Calculated properties

Compound  Case  Theory  Remark  Barrier to hop into a neighbouring Ta vacancy [eV]
Bi_Ta in a-Cu<sub>50</sub>Ta<sub>50</sub>  averaged over sites  PBEsol on r²SCAN geometries  not checked against measurements; a learned potential made the glass; some hops end in hardly any well; only 2 sites gave a value; sites were chosen for an easy hop of the host's atom  0.15